DFT results

Calculations on a free-standing 2D crystal of Sb2S3 (antimony(III) sulfide) with DFT-r2SCAN (remark: doubtful: the cells may differ in a second way, such as a distortion that only some of them made, so their differences needn't come from the stated change) yield a vertical height h between the lowest and highest atoms of 6.830 Å and a b-axis length of 9.290 Å.